DFT results

r²SCAN gives tin-site cadmium (CdSn) in YZnSn [#194] (sublattice concentration 1/12) (remark: doubtful) a ΔE_sub of 1.03 eV. GGA-PBEsol predicts that the (010) surface of Ga2Al3As4Sb [Imm2] (8.2 Å film) has an electron affinity χ of 4.20 eV. r²SCAN predicts that the neutral indium vacancy (VIn) (site 1 of 3) in In₃GaS₄ [#6] (periodic cell with 32 atoms) has a total magnetization of the cell of 0.998 μB and a highest spin magnetic moment among all atomic sites of 0.390 μB. r²SCAN predicts that TiTaNbMn₃ [#139] (remark: doubtful: it includes the strain energy of another functional's geometry) has an enthalpy of formation of -0.09 eV per atom. Experiment gives undoped SrSnO3 (Pnma) a band gap of 3.93 eV. HSE06 gives P substituting for O (5-fold site) in orthorhombic SrSnO3 [Pnma] (1 in 24) a calculated largest energy gap near the Fermi level of 1.661 eV, a calculated energy separation between the highest filled and lowest empty states of 1.661 eV, a total magnetization of the cell of 1 μB and a highest spin magnetic moment among all atomic sites of 0.486 μB. rVV10 predicts that TaW₃SSe₇ [#8] has a density of states within about 0.4 eV of the Fermi energy of 0.303 states/eV per atom. r2SCAN+SOC gives zirconium-site hafnium (HfZr) (6-fold site) in ZrWC₂ [#143] (sublattice concentration 1/9) a ΔE_sub of -0.15 eV. HSE03 predicts that the (010) surface of TiTaMo2 [Cmcm] (8.9 Å film) has a vacuum work function of 4.65 eV. r2SCAN+SOC gives the (10-10) ScRh₄Ga₃ surface [#166] (6.2 Å slab) a density of states within about 0.2 eV of the Fermi energy of 0.469 states/eV per atom. GGA-PBEsol gives the (11-20) Li₂SrSe₂ surface [#164] (8.6 Å slab) an electron affinity χ of 2.11 eV. HSE06 predicts that the (10-10) NiAs-type PdTe surface (14.4 Å slab) has a density of states within about 0.2 eV of the Fermi energy of 0.357 states/eV per atom. DD-r2SCANH gives Sn substituting for As in Ba2ScAsO6 [Fm-3m] (1 in 4) a calculated energy separation between the highest filled and lowest empty states of 0.000 eV and a highest spin magnetic moment among all atomic sites of 0.054 μB.